amorphous SiO₂ surface carrying 4.1 × 10¹⁴ OH/cm², band of the C-C stretch of CH3 bonded to C (the lower in wavenumber of 2 such; 2 modes per cell) at the reacting site after the step O-H* + SiMe3(NEt2) → O-SiMe2(NEt2)* + CH4, 1.5 nm² cell; r2SCAN+rVV10 (remark: not checked against measurements; one small patch, and a learned potential made the glass; the product may have lower forms); infrared intensity (per cell, field normal to the surface) 5.3 km/mol
amorphous InGaZnO4 with 6.9 OH per nm², band of the bend of OH bonded to Al and In (the higher in wavenumber of 2 such; one mode per cell) at the reacting site after the step O-AlCl2* + H2O → O-AlCl(OH)* + HCl (earlier: AlCl3 monomer binds at O-H and loses Cl as HCl), 1.2 nm² cell; rev-vdW-DF2 (remark: not checked against measurements; one small patch, and a learned potential made the glass; the product may have lower forms); infrared intensity (per cell, field normal to the surface) 4.5 km/mol